Calculated properties

Q: What does DFT-r2SCAN give for Ti2ZrGeO8 in Cm (at a pressure of 5 GPa)?
A: The longest O–neighbour distance in the first coordination sphere is 2.431 Å and the dilatation ΔV/V is -2.448 %.